Within r²SCAN, TlPd2Se3 [P-3m1] is found to have a Bader volume averaged over Tl sites of 28.0 Å^3, a Bader volume averaged over Pd sites of 17.3 Å^3 and a Bader volume averaged over Se sites of 26.4 Å^3.